tetragonal Sc₂PdPtSb₂ [P-4m2, No. 115] by PBE (remark: doubtful: it includes the strain energy of another functional's geometry) -> energy of mixing from ScPdSb and ScPtSb in the F-43m structure 1.252 meV/atom
Sc4Pd3PtSb4 [P-43m] by PBE (remark: doubtful: it includes the strain energy of another functional's geometry) -> energy of mixing from ScPdSb and ScPtSb in the F-43m structure 1.025 meV/atom